| Formula | Space group | Method | Volume-normalized absorption cross section of a small nanosphere in water (400–700 nm) [μm²/μm³] | Volume-normalized absorption cross section of a small nanosphere in water (700–1350 nm) [μm²/μm³] |
|---|---|---|---|---|
| FeNiRhCu | F4̄3m, #216 | DFT-r2SCAN | 11 | 3.5 |
| Ta₂Rh₃ | Fdd2, #43 | DFT-r2SCAN | 9.3 | 3.1 |
| LaScTiIr₂ | I4̄m2, #119 | DFT-r2SCAN | 13 | 5.6 |
| ZrPt₆Zn | P4/mmm, #123 | DFT-r2SCAN | 8.6 | 3.7 |
| Rh₁₂Ir₃Cu | P4/mmm, #123 | DFT-r2SCAN | 6.7 | 1.5 |
| TiPd14In | P4/mmm | DFT-r2SCAN | 14 | 3.3 |
| ordered BaMg₀.₈Zn₀.₂ | P4/mmm, #123 | DFT-r2SCAN | 29 | 11 |
| HfPd2Au2 | C2/m | DFT-r2SCAN | 12 | 6.6 |
| Ta3AsS3 | P63/m | DFT-r2SCAN | 14 | 6.8 |
| HfTaMo | Amm2, #38 | DFT-r2SCAN | 11 | 3.6 |
| Mg2Pt9Cu | P4/mmm | DFT-r2SCAN | 15 | 3.0 |
| La₃Pt₂Ge₄ | C2/m, #12 | DFT-r2SCAN | 16 | 6.1 |
| Co2GaAl | P4/mmm | DFT-r2SCAN | 20 | 6.6 |
| Ac2Au3Al4Sn | P-4m2 | DFT-r2SCAN | 14 | 6.5 |
| NbWNi₆ | Pmm2, #25 | DFT-r2SCAN | 7.4 | 2.9 |
| Lu₅Sn₃ | P6₃/mcm, #193 | DFT-r2SCAN | 15 | 4.5 |
| BaCeCuS₄ | P2₁/m, #11 | DFT-r2SCAN | 19 | 7.2 |
| ScCuAg | P4/nmm | DFT-r2SCAN | 18 | 7.3 |
| Ba2Au6ZnSn | C2/m | DFT-r2SCAN | 28 | 5.1 |
| CaY5Sb6 | C2/m | r²SCAN+rVV10 | 13 | 7.8 |
| Ni₂IrGa₃ | P4/mmm, #123 | DFT-r2SCAN | 20 | 6.9 |
| Ba₂Mg₄ZnGa₃ | P4̄m2, #115 | DFT-r2SCAN | 21 | 7.0 |
| CoAsTe | P2₁/c, #14 | DFT-r2SCAN | 7.2 | 1.7 |
| YbGa₄Ge₂ | I4cm, #108 | DFT-r2SCAN | 9.2 | 3.1 |